Calculated properties

Ca3 S2 Te1 (P-3m1, trigonal)
functional: PBEsol
elastic constant C13: 34.79 GPa
elastic constant C33: 89.98 GPa
elastic constant C44: 42.96 GPa
Poisson's ratio (Hill average): 0.228
longitudinal speed of sound in a polycrystal: 5.392 km/s
transverse speed of sound in a polycrystal: 3.201 km/s

Be1 Cd1 Se2 (I-42d, tetragonal)
functional: PBEsol
elastic constant C13: 51.34 GPa
elastic constant C33: 79.82 GPa
elastic constant C44: 38.41 GPa
Poisson's ratio (Hill average): 0.303
longitudinal speed of sound in a polycrystal: 4.402 km/s
transverse speed of sound in a polycrystal: 2.340 km/s

Ni1 Ti1 V1 (I4mm, tetragonal)
functional: PBEsol
elastic constant C13: 172.3 GPa
elastic constant C33: 249.6 GPa
elastic constant C44: 72.54 GPa
Drude plasma energy (mean over directions): 4.377 eV
Drude plasma energy (in the basal plane): 4.227 eV
Drude plasma energy (along c): 4.661 eV

Pd1 Rh2 Zr1 (P4/mmm, tetragonal)
functional: PBEsol
elastic constant C13: 173.4 GPa
elastic constant C33: 325.5 GPa
elastic constant C44: 139.9 GPa
Drude plasma energy (mean over directions): 5.423 eV
Drude plasma energy (in the basal plane): 5.500 eV
Drude plasma energy (along c): 5.268 eV

Mo1 Ta1 Ti1 W1 (P4mm, tetragonal)
functional: PBEsol
elastic constant C13: 174.3 GPa
elastic constant C33: 311.4 GPa
elastic constant C44: 34.44 GPa
Drude plasma energy (mean over directions): 7.682 eV
Drude plasma energy (in the basal plane): 7.652 eV
Drude plasma energy (along c): 7.741 eV

Cs1 P1 Zn1 (P63/mmc, hexagonal)
functional: PBEsol
elastic constant C13: 9.61 GPa
elastic constant C33: 64.70 GPa
elastic constant C44: 16.61 GPa
Poisson's ratio (Hill average): 0.223
longitudinal speed of sound in a polycrystal: 3.977 km/s
transverse speed of sound in a polycrystal: 2.374 km/s

Ca4 Cl1 I1 P2 (R-3m, rhombohedral)
functional: PBEsol
elastic constant C13: 21.13 GPa
elastic constant C33: 55.71 GPa
elastic constant C44: 20.75 GPa
Poisson's ratio (Hill average): 0.245
longitudinal speed of sound in a polycrystal: 4.773 km/s
transverse speed of sound in a polycrystal: 2.772 km/s

Sc1 Sr2 (R-3m, rhombohedral)
functional: PBEsol
elastic constant C13: 8.02 GPa
elastic constant C33: 44.14 GPa
elastic constant C44: 8.54 GPa
Drude plasma energy (mean over directions): 2.028 eV
Drude plasma energy (in the basal plane): 2.038 eV
Drude plasma energy (along c): 2.009 eV

Ag1 Ba1 Ca2 (P4/mmm, tetragonal)
functional: HSE06
elastic constant C13: 9.78 GPa
elastic constant C33: 33.81 GPa
elastic constant C44: 8.04 GPa
Poisson's ratio (Hill average): 0.278
longitudinal speed of sound in a polycrystal: 2.907 km/s
transverse speed of sound in a polycrystal: 1.611 km/s

Sc2InAl3N6 (P-3m1)
functional: GAM
elastic constant C13: 78.66 GPa
elastic constant C33: 451.4 GPa
elastic constant C44: 105.6 GPa
Poisson's ratio (Hill average): 0.259
longitudinal speed of sound in a polycrystal: 8.431 km/s
transverse speed of sound in a polycrystal: 4.808 km/s

Al1 Cr6 Si1 (P4/mmm, tetragonal)
functional: PBEsol
remark: doubtful
elastic constant C13: 128.5 GPa
elastic constant C33: 325.7 GPa
elastic constant C44: 129.8 GPa
largest spin moment on one atom: 1.469 μB
Poisson's ratio (Hill average): 0.253
longitudinal speed of sound in a polycrystal: 7.076 km/s

Ge2 La1 Mg1 (P4/mmm, tetragonal)
functional: optPBE-vdW
elastic constant C13: 39.80 GPa
elastic constant C33: 116.3 GPa
elastic constant C44: 34.64 GPa
Poisson's ratio (Hill average): 0.259
longitudinal speed of sound in a polycrystal: 4.288 km/s
transverse speed of sound in a polycrystal: 2.445 km/s

Al2 As3 In3 P2 (R3m, rhombohedral)
functional: PBEsol
elastic constant C13: 37.02 GPa
elastic constant C33: 126.5 GPa
elastic constant C44: 28.54 GPa
Poisson's ratio (Hill average): 0.286
Vickers hardness (empirical estimate): 4.964 GPa
longitudinal speed of sound in a polycrystal: 4.899 km/s

Cu1 Pt2 Zn1 (I4/mmm, tetragonal)
functional: PBEsol
elastic constant C13: 193.2 GPa
elastic constant C33: 228.6 GPa
elastic constant C44: 101.1 GPa
Drude plasma energy (mean over directions): 6.982 eV
Drude plasma energy (in the basal plane): 6.770 eV
Drude plasma energy (along c): 7.389 eV

AgCuAl2S4 (I-4)
functional: PBEsol
elastic constant C13: 71.41 GPa
elastic constant C33: 107.2 GPa
elastic constant C44: 36.48 GPa
Poisson's ratio (Hill average): 0.348
longitudinal speed of sound in a polycrystal: 5.623 km/s
transverse speed of sound in a polycrystal: 2.715 km/s

Fe3 Rh2 (I4/mmm, tetragonal)
functional: PBEsol
elastic constant C13: 170.9 GPa
elastic constant C33: 278.4 GPa
elastic constant C44: 120.0 GPa
largest spin moment on one atom: 3.138 μB
Poisson's ratio (Hill average): 0.316
longitudinal speed of sound in a polycrystal: 5.718 km/s

Be3 Cd2 S7 Zn2 (R3m, rhombohedral)
functional: PBEsol
elastic constant C13: 48.62 GPa
elastic constant C33: 168.5 GPa
elastic constant C44: 29.08 GPa
Poisson's ratio (Hill average): 0.309
longitudinal speed of sound in a polycrystal: 5.550 km/s
transverse speed of sound in a polycrystal: 2.920 km/s

Cd1 Cl6 P1 Tl1 (P312, trigonal)
functional: PBEsol
elastic constant C13: 15.05 GPa
elastic constant C33: 20.20 GPa
elastic constant C44: 8.34 GPa
Poisson's ratio (Hill average): 0.358
longitudinal speed of sound in a polycrystal: 2.814 km/s
transverse speed of sound in a polycrystal: 1.324 km/s

Gd5 In1 (P4/mmm, tetragonal)
functional: r2SCAN
remark: doubtful: it relaxed to a cell whose proportions differ from the given one's by over 8%
elastic constant C13: 34.37 GPa
elastic constant C33: 52.91 GPa
elastic constant C44: 40.55 GPa
largest spin moment on one atom: 7.944 μB
Poisson's ratio (Hill average): 0.252
longitudinal speed of sound in a polycrystal: 3.138 km/s

Cu2 Ni1 W1 (I4/mmm, tetragonal)
functional: PBEsol
elastic constant C13: 220.1 GPa
elastic constant C33: 252.2 GPa
elastic constant C44: 149.5 GPa
Poisson's ratio (Hill average): 0.359
longitudinal speed of sound in a polycrystal: 5.129 km/s
transverse speed of sound in a polycrystal: 2.407 km/s

Ba4 Mg1 Se5 (R-3m, rhombohedral)
functional: PBEsol
elastic constant C13: 32.98 GPa
elastic constant C33: 66.60 GPa
elastic constant C44: 31.12 GPa
Poisson's ratio (Hill average): 0.299
longitudinal speed of sound in a polycrystal: 3.722 km/s
transverse speed of sound in a polycrystal: 1.994 km/s

LaHgPO (P4/nmm)
functional: HSE06
elastic constant C13: 43.72 GPa
elastic constant C33: 87.45 GPa
elastic constant C44: 18.68 GPa
Poisson's ratio (Hill average): 0.309
longitudinal speed of sound in a polycrystal: 3.768 km/s
transverse speed of sound in a polycrystal: 1.980 km/s

Al2 P2 Sr1 (P63/mmc, hexagonal)
functional: r2SCAN
elastic constant C13: 33.82 GPa
elastic constant C33: 139.7 GPa
elastic constant C44: 46.24 GPa
Poisson's ratio (Hill average): 0.212
longitudinal speed of sound in a polycrystal: 6.758 km/s
transverse speed of sound in a polycrystal: 4.083 km/s

C1 Hf2 N4 (P-3m1, trigonal)
functional: PBEsol
elastic constant C13: 117.2 GPa
elastic constant C33: 337.9 GPa
elastic constant C44: 15.64 GPa
Poisson's ratio (Hill average): 0.413
longitudinal speed of sound in a polycrystal: 5.153 km/s
transverse speed of sound in a polycrystal: 1.980 km/s

NaInS2 (R3m)
functional: PBEsol
elastic constant C13: 20.92 GPa
elastic constant C33: 94.36 GPa
elastic constant C44: 12.38 GPa
Poisson's ratio (Hill average): 0.303
longitudinal speed of sound in a polycrystal: 4.522 km/s
transverse speed of sound in a polycrystal: 2.402 km/s

Cd7HgS8 (P3m1)
functional: PBEsol
elastic constant C13: 44.89 GPa
elastic constant C33: 94.47 GPa
elastic constant C44: 14.80 GPa
Poisson's ratio (Hill average): 0.372
longitudinal speed of sound in a polycrystal: 4.014 km/s
transverse speed of sound in a polycrystal: 1.813 km/s

LiCaP (P63/mmc)
functional: PBEsol
elastic constant C13: 26.31 GPa
elastic constant C33: 78.17 GPa
elastic constant C44: 46.29 GPa
Poisson's ratio (Hill average): 0.174
longitudinal speed of sound in a polycrystal: 6.979 km/s
transverse speed of sound in a polycrystal: 4.384 km/s

As2 Ba1 Co1 Ni1 (I-4m2, tetragonal)
functional: PBEsol
elastic constant C13: 68.56 GPa
elastic constant C33: 94.60 GPa
elastic constant C44: 46.91 GPa
largest spin moment on one atom: 0.582 μB
Poisson's ratio (Hill average): 0.323
longitudinal speed of sound in a polycrystal: 4.053 km/s

Bi2 Li1 O6 Ru1 (R3, rhombohedral)
functional: PBEsol
remark: not the ground state
elastic constant C13: 36.84 GPa
elastic constant C33: 86.64 GPa
elastic constant C44: 38.19 GPa
largest spin moment on one atom: 1.391 μB
Poisson's ratio (Hill average): 0.285
longitudinal speed of sound in a polycrystal: 3.847 km/s

Al5 As4 Sb1 (I-4, tetragonal)
functional: PBEsol
elastic constant C13: 51.04 GPa
elastic constant C33: 101.4 GPa
elastic constant C44: 47.90 GPa
Poisson's ratio (Hill average): 0.269
Vickers hardness (empirical estimate): 5.581 GPa
longitudinal speed of sound in a polycrystal: 5.513 km/s

Ag2CuIn (P4/mmm)
functional: PBEsol
elastic constant C13: 93.09 GPa
elastic constant C33: 136.2 GPa
elastic constant C44: 42.91 GPa
Drude plasma energy (mean over directions): 8.470 eV
Drude plasma energy (in the basal plane): 8.575 eV
resistivity times mean free path, ρλ (mean over directions): 8.685 10⁻¹⁶ Ω m²

YTiRu2 (P4/mmm)
functional: PBEsol
elastic constant C13: 109.6 GPa
elastic constant C33: 270.4 GPa
elastic constant C44: 53.56 GPa
Drude plasma energy (mean over directions): 5.630 eV
Drude plasma energy (in the basal plane): 5.761 eV
Drude plasma energy (along c): 5.358 eV